Computed values

At the B2GP-PLYP-D3(BJ)//ωB97X-D3(BJ) level, the gas-phase ion-pair formation e⁻ + CrCp(CO)2(NO) → CrCp(CO)2⁺ + NO⁻ + e⁻ (remark: not checked against measurements; the double hybrid and the other functionals disagree) shows a 0 K thermochemical threshold energy of 10.79 eV.
At the r2SCAN level, a Zn atom (bonded to 3 O; to 4 O without the defect; 2.22 Å from the defect) at an O vacancy (charge 0; the missing O was bonded to 4 Zn; nearest metals Zn at 1.5 Å, Zn at 1.6 Å, Zn at 1.9 Å, Zn at 2.2 Å and Zn at 3.1 Å) in amorphous oxide of Ga and Zn in the atomic ratio 1:2 (remark: such values missed their lab check; a learned potential made the glass) shows a ⁶⁷Zn quadrupole coupling constant (C_Q) of 37.0 MHz and a ηQ of 0.69.
According to RPBE//rev-vdW-DF2, *CH₃CH(CH₃)OH → *CH₃CH(CH₃)O + *H on CH₂CHCH₂*-precovered Ir(111), 2.9 CH₂CHCH₂* nm⁻² (A = 1.03 nm²) (remark: the layer rearranges into a higher form than its reference, and a lower one may exist; the reactant is unbound in this method, so this means little) has a transition-state energy relative to the adsorbed reactant of 0.64 eV.
According to PBEsol on HSE06 geometries, palladium substituting for aluminum in α-Al₂O₃ (No. 167) (charge -1, spin 1, about C3 symmetry, nucleus: Al with 6 O at 1.89 to 1.95 Å, 2.68 Å from the atom with the most spin) (remark: the isotropic part lacks core polarization) has an isotropic hyperfine parameter a for ²⁷Al of -3.52 MHz and an axial part b of the aluminum-27 hyperfine interaction (A∥ = A_iso + 2b) of 0.66 MHz.
According to PBEsol ΔSCF on r²SCAN geometries, a tantalum–vacancy defect pair (Ta_Hf–Va_Zr) in ordered Hf₀.₅Zr₀.₅O₂ (No. 7) (polar orthorhombic phase, Hf and Zr in alternate (001) planes, charge -1, atom: O with 1 O at 1.49 Å and 1 Hf at 2.12 Å, 1.7 Å from the defect) (remark: such values missed their lab check) has an oxygen 1s core-electron binding energy minus its value at the same site in the defect-free lattice of 1.22 eV and an O 1s core-level shift with respect to the site-averaged pristine bulk value of 1.00 eV.
At the r²SCAN on HSE06 geometries level, osmium substituting for titanium in antiferrodistortive SrTiO₃ (charge +2, spin 1, about C1 symmetry, nucleus: O with 1 Os at 1.87 Å, 1 Ti at 2.15 Å and 2 Sr at 2.72 to 2.73 Å, 1.87 Å from the atom with the most spin, mean of 2 alike) (remark: some of the distortion may be the host's own) shows a nuclear quadrupole coupling constant of ¹⁷O of 2.88 MHz and an atomic spin population (Voronoi partitioning) of 0.102 electrons.
At the RPBE//rev-vdW-DF2 level, the reaction AlH3Cl* → AlH3* + Cl* on Al/Cu-terminated η2-CuAl(001) (axes b < c < a) (remark: an earlier saddle may be higher) shows a transition-state energy relative to the adsorbed reactant of 0.46 eV.
According to ωB97X-D3(BJ), the gas-phase oxidative addition Ir(acac)(cod) + N2H4 → Ir(acac)(NH2)2(cod) (acac: acetylacetonate, cod: 1,5-cyclooctadiene) has a Hirshfeld charge of Ir in the first reactant of 0.20 e, a d(N–N) of the reacting bond in the second reactant of 1.42 angstrom, a MBO(N–N) for the reacting bond in the second reactant of 1.08 and a Hirshfeld stockholder charge on the N atom where the second reactant reacts of -0.23 e.
At the r²SCAN on HSE06 geometries level, a gallium–magnesium defect pair (Ga_Si–Mg_Si) in low quartz (SiO₂) (charge 0, spin 1/2, about C1 symmetry, nucleus: O with 1 O at 1.33 Å and 1 Mg at 2.13 Å, part of the defect and with the most spin) shows a nuclear quadrupole coupling constant of ¹⁷O of 17.8 MHz and an atomic spin population (Voronoi partitioning) of 0.644 electrons.
According to LC-ωPBE-D3(BJ)/SMD//B3LYP-D4, aqueous-phase oxidation of the Ge-Ge bond of Ge(GeH₃)₃-GeH₃ (Ge cluster model) by H₂O₂ + NH₃ (concerted oxidation pathway, 3 extra explicit waters, 1 mol L⁻¹ pre-associated etchant) (remark: this method missed its lab check) has a G(reactant complex) − G(separated reactants) at 25 °C of 23.9 kJ mol⁻¹, a transition-state Gibbs free energy relative to separated reactants, formation of 2 Ge-O bonds with Ge-Ge and O-O cleavage and H transfer at 25 °C of 164.3 kJ mol⁻¹ and a G_rel of the product complex (25 °C, reference: infinitely separated reactants) of -312.1 kJ mol⁻¹.
According to RPBE//rev-vdW-DF2, the HfSi(210) surface reaction SiHCH₃* → SiCH₃* + H* (Si-terminated slab, cell edges b < c < a) (remark: not checked against measurements) has a reaction energy at infinite separation of the adsorbed species of 0.64 eV.
According to HSE06 ΔSCF on r²SCAN+rVV10 geometries, a surface Si atom (bonded to Si and 2 Ge, and to O of the adsorbate; 0.5 Å below the adsorbate-free surface's top heavy atom) beside intact adsorbed O3 on clean, dimerized Si₀.₅Ge₀.₅(100) with p(2x2) dimer buckling (adsorbate coverage of 0.82 per nm²) (remark: one random arrangement of the alloy; at best metastable, as a reacted form is lower) has a Si 2p3/2 core ionization energy (relative to the vacuum level of the surface with no adsorbate, calibrated using one experimental peak) of 104.64 eV and an EB(Si 2p3/2) − EB(substrate Si 2p3/2) of 0.42 eV.